formula; space group; system; method; remark; result
amorphous oxide of In and Zn in the atomic ratio 2:1; -; "In atom (with a share of the trapped electrons; neighbours O at 2.14, 2.21, 2.22 and 2.32 Å; nearest metal In at 2.97 Å; 3.24 Å from the defect) at interstitial H (charge -1; as a hydroxyl; nearest metals Zn at 2.5 Å, Zn at 2.6 Å, In at 2.7 Å, In at 2.8 Å and In at 2.9 Å)"; LAK ΔSCF on r2SCAN geometries; "not checked against measurements; a learned potential made the glass; metals trap two of the electrons, and in HSE06 such forms are almost never as stable as charge +1; includes a lasting rearrangement of the glass; without the cell's charged background, about 0.2 eV higher per unit of positive charge"; XPS chemical shift ΔE_b of the In 3d level relative to its mean in the defect-free film -0.05 eV
a-In–Ga–Zn–O with cation ratio In:Ga:Zn = 4:1:1; -; "In atom (neighbours O at 2.13, 2.13, 2.18, 2.21 and 2.23 Å; H at 1.86 Å; nearest metal Ga at 3.13 Å; 1.86 Å from the defect) at an O vacancy with one H 4.1 Å away (charge -1; as H on metal; the missing O was bonded to 3 In and 1 Ga; the metals nearest to the vacant site are In at 1.6 Å, In at 1.7 Å, In at 2.5 Å, In at 3.3 Å and In at 3.4 Å)"; LAK ΔSCF on r2SCAN geometries; "not checked against measurements; a learned potential made the glass; it may ionize in a larger cell; metals trap two of the electrons, and in HSE06 such forms are almost never as stable as charge +1; without the cell's charged background, about 0.2 eV higher per unit of positive charge"; XPS chemical shift ΔE_b of the In 3d level relative to its mean in the defect-free film -0.25 eV
a-Al2O3-coated a-InGa3Zn2O8; -; "In atom (bonded to 6 O at 2.05 to 2.49 Å; 2.5 Å from the defect's centre; 1.5 Å into the amorphous InGa3Zn2O8 from the interface) at an O vacancy with added 2 H (charge +2; 0.1 Å into the amorphous Al2O3 from the interface) in a stack"; r2SCAN ΔSCF on HSE06 geometries; "atoms' shifts narrowly missed their lab check; one small model of the interface; includes a wider rearrangement of the stack"; In 3d core-level shift with respect to the mean binding energy in the interior of a-InGa3Zn2O8 without the defect 0.66 eV
amorphous oxide of In and Ga in the atomic ratio 2:1; -; "In atom (with a share of the trapped electrons; neighbours O at 2.12, 2.23, 2.28 and 2.43 Å; nearest metal Ga at 2.96 Å; 1.72 Å from the defect) at an O vacancy (charge 0; the missing O was bonded to 2 In and 1 Ga; nearest metals In at 1.7 Å, Ga at 1.9 Å, In at 2.4 Å, In at 3.4 Å and In at 3.4 Å)"; r2SCAN ΔSCF; "not checked against measurements; a learned potential made the glass; it may ionize in a larger cell"; XPS chemical shift ΔE_b of the In 3d level relative to its mean in the defect-free film -0.64 eV
amorphous In-Ga-Zn oxide (In:Ga:Zn = 2:3:1); -; "In atom (with a share of the trapped electrons; neighbours O at 2.12, 2.19, 2.21 and 2.49 Å; nearest metal In at 2.70 Å; 3.76 Å from the defect) at interstitial H (charge -1; as a hydroxyl; nearest metals Ga at 2.4 Å, Ga at 2.5 Å, In at 2.6 Å, Ga at 2.8 Å and In at 3.2 Å)"; LAK ΔSCF on r2SCAN geometries; "not checked against measurements; a learned potential made the glass; the structure isn't a minimum in HSE06; metals trap two of the electrons, and in HSE06 such forms are almost never as stable as charge +1; without the cell's charged background, about 0.2 eV higher per unit of positive charge"; XPS chemical shift ΔE_b of the In 3d level relative to its mean in the defect-free film -0.26 eV
amorphous In-Ga-Zn oxide (In:Ga:Zn = 2:1:3); -; "In atom (with a share of the trapped electrons; neighbours O at 2.16, 2.26, 2.33, 2.40 and 2.42 Å; nearest metal Zn at 2.77 Å; 3.04 Å from the defect) at interstitial H (charge -1; as a hydroxyl; nearest metals Zn at 2.2 Å, In at 2.4 Å, In at 2.6 Å, Zn at 2.7 Å and Zn at 2.8 Å)"; r2SCAN ΔSCF; "not checked against measurements; a learned potential made the glass; it may ionize in a larger cell; metals trap two of the electrons, and in HSE06 such forms are almost never as stable as charge +1; without the cell's charged background, about 0.2 eV higher per unit of positive charge"; XPS chemical shift ΔE_b of the In 3d level relative to its mean in the defect-free film -0.94 eV
amorphous SiO2 on amorphous InGaZnO4 (model 2); -; "In atom (bonded to 5 O at 2.05 to 2.21 Å; 5.7 Å from the defect's centre; 3.4 Å into the amorphous InGaZnO4 from the interface) at an O vacancy with added H (charge +3; 0.6 Å into the amorphous InGaZnO4 from the interface) in a stack"; r2SCAN ΔSCF on HSE06 geometries; "atoms' shifts narrowly missed their lab check; one small model of the interface; includes a wider rearrangement of the stack; atoms move off their sites; the passivant doesn't stay bonded at the defect"; In 3d binding energy shift with respect to the same atom without the defect 0.72 eV
a-In–Ga–Zn–O with cation ratio In:Ga:Zn = 3:2:1; -; "In atom (with a share of the trapped electrons; neighbours O at 2.15, 2.21, 2.28 and 2.58 Å; nearest metal In at 2.79 Å; 4.69 Å from the defect) at interstitial H (charge -1; as a hydroxyl; nearest metals Ga at 2.4 Å, In at 2.8 Å, In at 3.0 Å, In at 3.2 Å and Ga at 3.2 Å)"; LAK ΔSCF on r2SCAN geometries; "not checked against measurements; a learned potential made the glass; it may ionize in a larger cell; metals trap two of the electrons, and in HSE06 such forms are almost never as stable as charge +1; includes a lasting rearrangement of the glass; without the cell's charged background, about 0.2 eV higher per unit of positive charge"; XPS chemical shift ΔE_b of the In 3d level relative to its mean in the defect-free film -0.07 eV
amorphous oxide of In and Ga in the atomic ratio 3:1; -; "In atom (with a share of the trapped electrons; neighbours O at 2.11, 2.15, 2.15 and 2.21 Å; nearest metal In at 2.86 Å; 3.98 Å from the defect) at interstitial H (charge -1; as a hydroxyl; nearest metals In at 2.5 Å, In at 2.6 Å, In at 2.8 Å, In at 3.0 Å and In at 3.3 Å)"; LAK ΔSCF on r2SCAN geometries; "not checked against measurements; a learned potential made the glass; it may ionize in a larger cell; metals trap two of the electrons, and in HSE06 such forms are almost never as stable as charge +1; without the cell's charged background, about 0.2 eV higher per unit of positive charge"; XPS chemical shift ΔE_b of the In 3d level relative to its mean in the defect-free film -0.30 eV
CuAu-I ordered InGaAs2; P-4m2; Te on As's site, In and Ga in alternate (001) planes (the real alloy is mostly random), charge +1, atom: In with 3 As at 2.60 to 2.61 Å and 1 Te at 2.85 Å, 2.9 Å from the defect; r2SCAN ΔSCF; "such values missed their lab check, which had only other elements; one k-point can split like atoms by about 0.3 eV"; "In 3d core-electron binding energy shift (ΔCEBE) relative to the pristine lattice 0.43 eV; In 3d initial-state CLS vs. defect-free bulk 0.43 eV; final-state term of the In 3d CLS (referenced to the defect-free bulk) 0.00 eV"
amorphous In-Ga-Zn oxide (In:Ga:Zn = 3:1:2); -; "In atom (with a share of the trapped electrons; neighbours O at 2.12, 2.14, 2.30 and 2.37 Å; nearest metal In at 2.87 Å; 1.69 Å from the defect) at an O vacancy with one H 4.0 Å away (charge -1; as H on metal; the missing O was bonded to 2 In and 2 Zn; the metals nearest to the vacant site are In at 1.3 Å, In at 1.7 Å, In at 2.8 Å, Zn at 3.8 Å and Ga at 3.8 Å)"; HSE06 ΔSCF on r2SCAN geometries; "not checked against measurements; a learned potential made the glass; metals trap two of the electrons, and in HSE06 such forms are almost never as stable as charge +1; without the cell's charged background, about 0.2 eV higher per unit of positive charge"; XPS chemical shift ΔE_b of the In 3d level relative to its mean in the defect-free film -0.38 eV
amorphous oxide of In and Ga in the atomic ratio 1:2; -; "In atom (with a share of the trapped electrons; neighbours O at 2.16, 2.23, 2.31, 2.31 and 2.51 Å; nearest metal Ga at 2.61 Å; 3.75 Å from the defect) at interstitial H (charge -1; as a hydroxyl; nearest metals Ga at 2.3 Å, In at 2.5 Å, In at 2.5 Å, In at 2.8 Å and Ga at 3.1 Å)"; HSE06 ΔSCF on r2SCAN geometries; "not checked against measurements; a learned potential made the glass; metals trap two of the electrons, and in HSE06 such forms are almost never as stable as charge +1; includes a lasting rearrangement of the glass; without the cell's charged background, about 0.2 eV higher per unit of positive charge"; XPS chemical shift ΔE_b of the In 3d level relative to its mean in the defect-free film -0.44 eV
amorphous oxide of In and Zn in the atomic ratio 1:1; -; "In atom (with a share of the trapped electrons; neighbours O at 2.07, 2.12 and 2.35 Å; nearest metal Zn at 2.63 Å; 3.38 Å from the defect) at interstitial H (charge -1; as a hydroxyl; nearest metals Zn at 2.4 Å, Zn at 2.5 Å, Zn at 2.6 Å, Zn at 2.8 Å and In at 3.3 Å)"; r2SCAN ΔSCF; "not checked against measurements; a learned potential made the glass; it may ionize in a larger cell; metals trap two of the electrons, and in HSE06 such forms are almost never as stable as charge +1; without the cell's charged background, about 0.2 eV higher per unit of positive charge"; XPS chemical shift ΔE_b of the In 3d level relative to its mean in the defect-free film -0.96 eV
a-In–Ga–Zn–O with cation ratio In:Ga:Zn = 10:1:1; -; "In atom (neighbours O at 2.16, 2.19, 2.19 and 2.20 Å; H at 1.82 Å; nearest metal Ga at 3.37 Å; 1.82 Å from the defect) at interstitial H (charge -1; as H on metal; nearest metals In at 1.8 Å, Zn at 2.2 Å, In at 2.8 Å, In at 3.2 Å and In at 3.2 Å)"; HSE06 ΔSCF on r2SCAN geometries; "not checked against measurements; a learned potential made the glass; usually not the lowest form at this charge; includes a lasting rearrangement of the glass; without the cell's charged background, about 0.2 eV higher per unit of positive charge"; XPS chemical shift ΔE_b of the In 3d level relative to its mean in the defect-free film 0.06 eV
a-In–Ga–Zn–O with cation ratio In:Ga:Zn = 2:1:2; -; "In atom (with a share of the trapped electrons; neighbours O at 2.19, 2.19, 2.25 and 2.29 Å; nearest metal In at 2.85 Å; 1.97 Å from the defect) at an O vacancy holding one H (charge -1; as H on metal; the missing O was bonded to 2 In and 2 Zn; nearest metals In at 2.0 Å, Zn at 2.0 Å, In at 2.1 Å, Zn at 2.3 Å and Ga at 3.4 Å)"; LAK ΔSCF on r2SCAN geometries; "not checked against measurements; a learned potential made the glass; it may ionize in a larger cell; metals trap two of the electrons, and in HSE06 such forms are almost never as stable as charge +1; without the cell's charged background, about 0.2 eV higher per unit of positive charge"; XPS chemical shift ΔE_b of the In 3d level relative to its mean in the defect-free film -0.47 eV
Al2O3 on the In-terminated (001) face of InP; -; "In atom (bonded to 2 O at 2.09 to 2.25 Å and 2 P at 2.52 to 2.60 Å; 0.0 Å from the defect's centre; 0.6 Å into the InP from the interface) at an In dangling bond (backed by two P and one O) (charge +1; 0.6 Å into the InP from the interface) in a stack"; PBEsol ΔSCF on HSE06 geometries; "atoms' shifts narrowly missed their lab check; one small model of the interface; the defect has rebonded away from its first site"; "In 3d binding energy shift with respect to the same atom without the defect 0.83 eV; In 3d initial-state shift referenced to the same atom without the defect 0.89 eV; In 3d ΔBE, final-state part (with defect minus without, same atom) -0.06 eV"
a-HfO2-coated a-In2O3; -; "In atom (bonded to 5 O at 2.03 to 2.28 Å; 4.2 Å from the defect's centre; 3.1 Å into the amorphous In2O3 from the interface) at an O vacancy with added N (charge +5; 0.4 Å into the amorphous In2O3 from the interface) in a stack"; PBEsol ΔSCF on HSE06 geometries; "atoms' shifts narrowly missed their lab check; one small model of the interface; includes a wider rearrangement of the stack; an unsure alignment; atoms move off their sites; the passivant doesn't stay bonded at the defect; a lower structure may be missing"; "In 3d core-level shift with respect to the mean binding energy in the interior of a-In2O3 without the defect 0.30 eV; In 3d binding energy shift due to initial-state effects, relative to the line averaged over the interior of the amorphous In2O3 before the defect is introduced 0.32 eV; In 3d CLS, screening part (ref. mean line inside defect-free a-In2O3) -0.02 eV"
amorphous In-Ga-Zn oxide (In:Ga:Zn = 1:1:2); -; "metal with a share of the trapped electrons at an O vacancy holding one H (charge -1; with two electrons trapped on metals)"; r2SCAN ΔSCF; "not checked against measurements; a learned potential made the glass; without the cell's charged background, about 0.2 eV higher per unit of positive charge; some sites may ionize in a larger cell; some sites include a lasting rearrangement of the glass; most sites are probably less stable than at charge +1"; "site-averaged In 3d CLS in 3-fold oxygen coordination (7 sites, site BE minus mean In BE in the defect-free film) -0.22 eV; site-averaged In 3d CLS in 4-fold oxygen coordination (12 sites, site BE minus mean In BE in the defect-free film) -0.47 eV"
In2O3 in the amorphous state; -; "In atom (neighbours O at 2.08, 2.19, 2.20, 2.24 and 2.29 Å; H at 1.90 Å; nearest metal In at 3.18 Å; 1.9 Å from the defect) at interstitial H (charge -1; as H on metal; nearest metals In at 1.9 Å, In at 2.0 Å, In at 2.9 Å, In at 3.3 Å and In at 3.4 Å)"; HSE06 ΔSCF on r2SCAN geometries; "not checked against measurements; a learned potential made the glass; the structure isn't a minimum in HSE06; usually not the lowest form at this charge; without the cell's charged background, about 0.2 eV higher per unit of positive charge"; XPS chemical shift ΔE_b of the In 3d level relative to its mean in the defect-free film -0.24 eV
amorphous In-Zn oxide (In:Zn = 5:1); -; "In atom (neighbours O at 2.12, 2.17, 2.18, 2.22 and 2.38 Å; H at 1.95 Å; nearest metal In at 3.06 Å; 1.92 Å from the defect) at an O vacancy holding one H (charge +1; as H on metal; the missing O was bonded to 3 In; nearest metals In at 1.9 Å, In at 2.0 Å, In at 2.1 Å, In at 3.6 Å and In at 3.7 Å)"; LAK ΔSCF on r2SCAN geometries; "not checked against measurements; a learned potential made the glass; without the cell's charged background, about 0.2 eV higher per unit of positive charge"; XPS chemical shift ΔE_b of the In 3d level relative to its mean in the defect-free film 0.42 eV
a-In–Ga–Zn–O with cation ratio In:Ga:Zn = 1:4:1; -; "In atom (neighbours O at 2.03, 2.13, 2.22, 2.26, 2.41 and 2.41 Å; nearest metal Ga at 3.00 Å), defect-free quenched configuration #4"; HSE06 ΔSCF on r2SCAN geometries; "not checked against measurements; a learned potential made the glass"; XPS chemical shift ΔE_b of the In 3d level relative to its mean in the defect-free film 0.41 eV
amorphous oxide of In and Ga in the atomic ratio 1:5; -; "In atom (neighbours O at 2.04, 2.09, 2.13, 2.13 and 2.39 Å; nearest metal Ga at 3.12 Å; 2.67 Å from the defect) at an O vacancy (charge +2; the missing O was bonded to 1 In and 2 Ga; nearest metals Ga at 2.5 Å, In at 2.7 Å, In at 3.4 Å, Ga at 3.6 Å and Ga at 3.7 Å)"; HSE06 ΔSCF on r2SCAN geometries; "not checked against measurements; a learned potential made the glass; includes a lasting rearrangement of the glass; without the cell's charged background, about 0.2 eV higher per unit of positive charge"; XPS chemical shift ΔE_b of the In 3d level relative to its mean in the defect-free film 0.47 eV
amorphous InGaZnO4 of low density (4.75 g/cm³); -; "metal with a share of the trapped electrons at interstitial H (charge -1; with two electrons trapped on metals)"; HSE06 ΔSCF on r2SCAN geometries; "not checked against measurements; a learned potential made the glass; without the cell's charged background, about 0.2 eV higher per unit of positive charge; some sites may ionize in a larger cell; some sites include a lasting rearrangement of the glass; most sites are probably less stable than at charge +1"; "average In 3d binding energy shift for 33 sites occupied by In, with respect to the In average in the defect-free film -0.67 eV; minimum In 3d core-level binding-energy shift over 33 In sites (relative to the In mean in the defect-free film) -1.74 eV; XPS binding-energy shift of In 3d from the indium average in the defect-free film (highest value among 33 sites where the probed atom is In) -0.02 eV; site-averaged In 3d CLS in 3-fold oxygen coordination (18 sites, site BE minus mean In BE in the defect-free film) -0.64 eV"
a-In–Ga–Zn–O with cation ratio In:Ga:Zn = 2:1:1; -; "In atom (neighbours O at 2.07, 2.11, 2.11, 2.18 and 2.31 Å; nearest metal In at 3.27 Å; 2.18 Å from the defect) at an O vacancy (charge +2; the missing O was bonded to 3 In and 1 Zn; nearest metals In at 2.2 Å, In at 2.4 Å, In at 2.4 Å, Zn at 2.9 Å and Ga at 3.5 Å)"; LAK ΔSCF on r2SCAN geometries; "not checked against measurements; a learned potential made the glass; includes a lasting rearrangement of the glass; without the cell's charged background, about 0.2 eV higher per unit of positive charge"; XPS chemical shift ΔE_b of the In 3d level relative to its mean in the defect-free film 0.31 eV